compound	space group	case	theory	result	experimental value
hexagonal CdTe	-	-	PBE+D3	arithmetic mean of the Voigt and Reuss shear moduli 11.74 GPa; Young's modulus E in the Hill approximation 32.05 GPa; C11 55.78 GPa; C12 33.91 GPa; C13 27.51 GPa	CdTe (F-43m): shear modulus 14 GPa (polycrystal, 298 K); CdTe (cubic, F-43m): Young's modulus 36.52 GPa
VWSi4	#22	on the lattice of TiWSi4	LDA	average DOS within approximately ±0.2 eV of the Fermi level 0.546 states/eV per atom	-